Simulation summary

According to HSE06+D3(BJ)//r2SCAN+rVV10, W_4 on clean AlN(10-10) (unreacted with the surface) (remark: the same calculation in r2SCAN+rVV10 missed its lab check; the program warned about an electronic state) has an energy of the heaped or upright form less the flat-lying form of 0.62 eV.

At the HSE06 level, the fluorine-decorated oxygen vacancy close to the a-Al2O3/bixbyite-In2O3(001) interface (z = 1.9 Å into amorphous Al2O3, with z = 0 at interface 1) (remark: one site in one model; shallow levels aren't counted) shows an energetically favored defect charge across the full bandgap of bixbyite In2O3 of 1 e.

According to PBE0-D3(BJ)/SMD//B3LYP-D4, Si-O scission by H2F3⁻(aq) in Si(CH3)3-OSi(OH)3 (silylated oxide/low-k cluster model) (direct mechanism with no adduct intermediate, 3 additional explicit waters, etchant concentration 1 mol/L) (remark: this method missed its lab check) has a ΔG of the reactant complex vs. separated reactants (25 °C) of 8.3 kJ mol⁻¹, a ΔG‡ relative to separated reactants (Si–F forming, Si–O breaking, 2 H transfers, 25 °C) of 88.0 kJ mol⁻¹ and a free energy of the product complex with respect to the isolated reactants at 25 °C of 9.7 kJ mol⁻¹.

According to LAK on r2SCAN geometries, In2O3:H (Ia-3, [H] = 9.5×10²⁰ cm⁻³, 2.08% of O sites) (regularly spaced neutral dopants, constrained to the pristine r2SCAN cell, no SO coupling) (remark: not checked against measurements) has a ΔE_VBM (doped minus undoped, host cores aligned) of -0.025 eV, a Bloch spectral weight of the VB edge of 96 %, a hydrogen character of the valence band edge of 0.0 %, a dopant-induced CB edge shift (host-core reference) of 0.198 eV, a spectral weight PKm(k) of the conduction band edge state of 93 % and a H character at the bottom of the conduction band of 2.4 %.

According to r2SCAN on r2SCAN+rVV10 geometries, a C atom (bonded to 2 H and 2 C; one of 2 alike) of intact adsorbed BuOH on a-HfO2 (6.7 OH/nm²) (areal coverage of 0.84 per square nanometer) (remark: one small patch, and a learned potential made the glass) has a Bader charge on C in the ground state of 0.06 e, a Bader charge of C with the core hole (hole charge included) of -1.08 e, an adsorbate Bader electron gain in the core-hole state (overstates charge transfer) of 0.10 and a range of initial-state C 1s core-level shifts among like atoms (max − min) of 0.07 eV.

According to HSE06 on r2SCAN geometries, an O atom (bonded to 3 In and 1 Zn; 2.77 Å from the defect) (the 3rd highest in coupling of 3 such) at interstitial H (charge -1; as H on metal; nearest metals In at 2.0 Å, In at 2.0 Å, Zn at 2.4 Å, Zn at 2.8 Å and In at 3.6 Å) in amorphous In-Ga-Zn oxide (In:Ga:Zn = 5:1:3) (remark: such values missed their lab check; a learned potential made the glass; usually not the lowest form at this charge) has a ¹⁷O quadrupole coupling constant (C_Q) of -2.56 MHz.

According to HSE06 on r2SCAN geometries, an In atom (bonded to 6 O; 3.87 Å from the defect) at an O vacancy holding two H (charge +2; as one H on metal and a hydroxyl; the missing O was bonded to 1 In, 1 Ga and 1 Zn; nearest metals In at 2.0 Å, Ga at 2.0 Å, Zn at 2.5 Å, Zn at 2.9 Å and Ga at 2.9 Å) in a-InGaZnO4 (cooling rate 3 K/ps) (remark: such values missed their lab check, which had only other elements; a learned potential made the glass) has a C_Q(¹¹⁵In) of 173 MHz.

At the r2SCAN level, migration of the Ge interstitial in MoSi2 (space group I4/mmm) shows a local magnetic moment on Ge in the most stable configuration of 0.0 μ_B, a defect-induced volume change upon relaxation, lowest-energy state of 21.3 Å³, a nearest germanium-silicon separation in the lowest-energy state of 2.53 Å and a nearest germanium-molybdenum separation in the lowest-energy state of 2.57 Å.

According to LDA, ML GeSe (structure type: SnS) (at +2% strain along the zigzag axis with the other axis held, in a form with the polar displacement turned along the zigzag axis, on the polar form's lattice) (remark: not checked against measurements) has an E − E_polar of 7.82 meV per 4-atom cell.

At the transition-state theory on ωB97M-V//PBE0-D3(BJ) level, the gas-phase reaction Ir(Me-amd)(cod) + NH3 → Ir(NH2)(cod) + HMe-amd (Me-amd: N,N'-dimethylacetamidinato, cod: 1,5-cyclooctadiene) (remark: not checked against measurements; the saddle lies below the separated products; a species has a lower, rearranged form; the reactants first form a complex; the barrier from the reactants' complex may be much higher) shows a log10(k′/s⁻¹), with k′ the pseudo-first-order rate constant at 100 Pa co-reactant and 200 °C of -7.9, a log10(k′/s⁻¹), with k′ the pseudo-first-order rate constant at 100 Pa co-reactant and 300 °C of -4.8 and a log10(k′/s⁻¹), with k′ the pseudo-first-order rate constant at 100 Pa co-reactant and 400 °C of -2.7.

At the r2SCAN level, Nb substituting for Ge (Nb_Ge) in zinc-blende GeSi (off-center niobium in the +1 charge state, ordered host model) shows a Nb–Si distance for the 3 nearest Si atoms among the neighbors of Nb and of its initial site of 2.46 Å, a longitudinal force constant between Nb and each of the 3 nearest Si atoms neighboring it or its starting site of 9.9 eV/Å², a niobium–silicon separation for the 4th closest Si in the combined coordination environment of Nb and its unrelaxed site of 2.77 Å and a Nb–Si bond-stretching force constant (4th closest Si atom among the neighbours of Nb and of its original site) of 2.9 eV/Å².

According to rev-vdW-DF2, the conversion of adsorbed CH3NC and adsorbed oxygen into adsorbed CH2NC and adsorbed OH on Cu(111) (remark: not checked against measurements) has a ΔE of reaction with adsorbates at infinite separation of 0.24 eV.

At the vdW-DF2 level, ethanethiol on the clean Ti(0001) surface (molecularly adsorbed at 0.84 per nm²) (remark: the same calculation in r2SCAN+rVV10 missed its lab check; at best metastable, as a reacted form is lower in r2SCAN+rVV10) shows an adsorption energy (negative if bound) of -1.11 eV.

According to r2SCAN, an O atom (bonded to 2 In and 1 Ga; 2.55 Å from the defect) at an O vacancy holding two H (charge 0; as two H on metals; the missing O was bonded to 3 In and 1 Ga; nearest metals In at 2.2 Å, In at 2.2 Å, In at 2.2 Å, Ga at 2.3 Å and In at 3.1 Å) in amorphous phase of In-Ga-Zn-O with 4:1:1 cation stoichiometry (remark: such values missed their lab check; a learned potential made the glass) has a ¹⁷O quadrupole coupling constant (C_Q) of 5.46 MHz and an electric field gradient asymmetry parameter of 0.46.

At the one-shot HSE06 on r2SCAN+rVV10 orbitals and geometries level, an isolated slab of 7 cation layers cleaved from bulk Fm-3m fluorite CeO2 parallel to (100) (pristine surface) (remark: this method missed its lab check; the k-mesh can miss a band edge) shows an IP (bulk VBM, average of both sides) of 8.14 eV.

At the r2SCAN+rVV10 level, the ligand transfer F* + SiCl4 → Cl* + SiFCl3, which hands Cl to a top Al atom (originally bonded to 3 O and 3 F) on surface-fluorinated α-Al2O3(0001), 15.3 F nm⁻² (1.37 nm² slab cell) (remark: a surface atom is also pulled from its site; the product has a lower form) shows a reaction ZPE change, ΔZPE_rxn (separated products minus separated reactants) of -0.01 eV.

At the binary-encounter-Bethe (BEB) theory on Hartree-Fock orbitals with an ωB97M-V threshold level, gaseous Cu(OMe)2 (name: dimethoxocopper) (remark: not checked against measurements; its ionization threshold is unsure; Hartree-Fock's electronic state may differ from DFT's) shows a total ionization cross section at an incident electron energy of 70 eV of 11.3 Å², a total ionization cross section at an incident electron energy of 100 eV of 11.5 Å², a total ionization cross section at an incident electron energy of 200 eV of 9.88 Å², a total ionization cross section at an incident electron energy of 500 eV of 6.30 Å² and a total ionization cross section at an incident electron energy of 1000 eV of 3.98 Å².

According to r2SCAN on r2SCAN+rVV10 geometries, the Y_Hf–V_O defect pair at a 90° head-to-tail domain wall on the (011) plane of ferroelectric Hf0.5Zr0.5O2 (Pca21) (a twin that exchanges b and c, by the operation (a,c,b), cations ordered in planes that alternate along a, charge +1, defect at (0, 0, 0) and (0.25, -0.25, -0.25) of the non-polar parent's cell, 3-fold O site, one defect per 75 Å² of wall) (remark: not checked against measurements; the periodic cell distorts the wall's potential step; the wall slides freely from some places; uncorrected for its images' field, which can attract the wall) has a binding energy of the defect to the domain wall, positive for attraction of 0.586 eV.

At the r2SCAN level, CdPt2Sr2 (space group Immm) (crystal structure from r²SCAN, cell edges a, b, c in order of increasing length) shows a G/A (ballistic) across (001) of 0.315 ×10¹⁵ S/m², a G/A (ballistic) across (100) of 0.502 ×10¹⁵ S/m², a G/A (ballistic) across (010) of 0.493 ×10¹⁵ S/m², a G/A (ballistic) across (110) of 0.517 ×10¹⁵ S/m², a G/A (ballistic) across (101) of 0.496 ×10¹⁵ S/m² and a G/A (ballistic) across (011) of 0.464 ×10¹⁵ S/m².

According to r2SCAN, Ba-doped m-Hf0.75Zr0.25O2 (P21/c), 3.12 cat% Ba, with 1.56% compensating O vacancies (fully relaxed, single Hf23Zr8BaO63 SQS) has a direction-averaged clamped-strain static permittivity of 18.7, a smallest principal component of the clamped static dielectric tensor of 15.6, an intermediate principal value of the clamped static dielectric tensor of 19.8 and a highest principal static k value at fixed strain of 20.6.

According to HSE06 on r2SCAN geometries, the O atom (of those within 4 Å) whose 1s level changes most at an O vacancy holding one H (charge -1; with two electrons trapped on metals) in amorphous-phase Ga2O3 (remark: such values missed their lab check; a learned potential made the glass; some sites include a lasting rearrangement of the glass; most sites are probably less stable than at charge +1) has a site-averaged magnitude of C_Q for ¹⁷O (12 sites) of 5.26 MHz, a ¹⁷O NMR quadrupolar coupling magnitude abs(C_Q), lowest of 12 sites of 3.10 MHz, a largest absolute ¹⁷O NQCC (C_Q) of 12 oxygen sites of 7.52 MHz and a 1σ width of the distribution of oxygen-17 quadrupolar coupling (C_Q) magnitudes over 12 sites of 1.14 MHz.

According to r2SCAN+rVV10, wurtzite-type GaN with magnesium substituted on 8.33% and germanium on 8.33% of the cation sites (fully relaxed, single Ga40Mg4Ge4N48 SQS) (remark: not checked against measurements) has a unit-cell edge length a of 3.186 Å and a cell parameter c of 5.183 Å.

According to HISS, interstitial H near the interface of amorphous SiO2 on amorphous InGaZnO4 (1.9 Å into the amorphous InGaZnO4 from interface 2, bonded to 1 O at charge +1, bonded to 1 Zn at charge -1) (remark: one site in one model; shallow levels aren't counted) has a thermodynamically stable charge state for all Fermi levels in the gap of amorphous InGaZnO4 of 1 e.

According to HSE06 (relaxed in HSE06), Cl on O's site in amorphous In-Ga-Zn oxide (In:Ga:Zn = 1:1:2) (at an O site originally bonded to Ga at 1.88 Å, Zn at 2.02 Å, Zn at 2.07 Å, Zn at 2.08 Å, Fermi level at the conduction band minimum, against ½Cl2 and ½O2) (remark: a learned potential made the glass; not checked against measurements; one site in one model; may include the glass's own relaxation) has a defect formation energy, q = +1 of 1.86 eV and a defect formation energy, q = -1 of 4.04 eV.

At the B3LYP-D4/C-PCM with no outer waters level, [WO2F(OH)2(H2O)]⁻(aq) (six-coordinate, distorted octahedral, singlet spin state) shows a bond length r(O-H) at the H bearing the most positive charge of 0.971 Å, a vibrational ZPE of 153.3 kJ mol⁻¹ and a CN(W) of 6.

According to PBEsol on r2SCAN+rVV10 geometries, a wurtzite-phase ZnO (0001) layer between two grounded Si-terminated CoSi2 (111) contacts (abrupt single-domain model, 8 cation planes across the film, CoSi2 (Fm-3m fluorite) lattice-matched to the film by strain) (remark: the same calculation in r2SCAN+rVV10 missed its lab check; an electrode reconstructed; carriers spilled into the film in r2SCAN+rVV10, so barriers and fields reflect a pinned band edge, not the interface; includes any change in the interface's bonding) has an n-type Schottky barrier for P away from the electrode relative to P toward it of -0.82 eV.

According to PBEsol, the (321) twin boundary in rutile SnO2 (remark: not checked against measurements) has a work of separation per unit area of 1.85 J m⁻².

At the r2SCAN with HSE06 band edges level, Mo substituting for Y (Mo_Y) in rhombohedral YOF (dopant-favourable growth limit, (Δμ_Mo, Δμ_Y) = (-0.47, -5.5) eV with respect to the elements) (remark: the defect may not keep this charge in a larger cell; an unsure finite-size correction; not checked against measurements) shows a formation energy (charge -4, Fermi level at VBM) of 26.25 eV and a formation energy (charge -5, Fermi level at VBM) of 33.02 eV.

According to r2SCAN on HSE06 geometries, P on Si's site next to a vacancy of N in beta-Si3N4 (space group P63/m) (charge +1, spin 1/2, on the N site with 3 Si at a mean 1.74 Å, about C1 symmetry, nucleus: N with 3 Si at 1.72 to 1.74 Å, 4.48 Å from the atom with the most spin) (remark: this charge is never the stable one; in a test radical the isotropic part was over 25% off the all-electron value) has an isotropic hyperfine parameter A_iso of ¹⁴N of 15.8 MHz and a ¹⁴N anisotropic hyperfine constant b (A∥ = a + 2b) of 3.35 MHz.

At the r2SCAN-D4//ωB97X-D3(BJ) level, the gas-phase dissociative ionization e⁻ + CH2SiMe3 → CH3Si(CH2)CH3⁺ + CH3 + 2 e⁻ (parent molecule: trimethylsilylmethyl radical) (remark: not checked against measurements) shows an Eth (thermochemical, 0 K) of 9.83 eV.

According to PBEsol, randomly distributed substitutional Si on Ir sites in Ir (space group Fm-3m) (c = 12.0/100 per lattice site) has a calculated density of 20.5 g/cm3 and a ΔV/V0 vs. the defect-free crystal with equal site count (uncertainty ≥ 0.5 percentage points) of -1.1 %.

According to harmonic transition-state theory on rev-vdW-DF2, the reaction Ti(CH3NCH2)(N(CH3)2)* → Ti(N(CH3)2)* + CH3NCH2* on Al-terminated γ-TiAl(110) (remark: this method missed its lab check on barriers) has a log10(kf/s⁻¹) at 200 °C of -5.6, a log10(kf/s⁻¹) at 300 °C of -2.3, a log10(kf/s⁻¹) at 400 °C of -0.1 and a 300 °C reverse rate constant per site at unit coverages, log10(k/s⁻¹) of 7.4.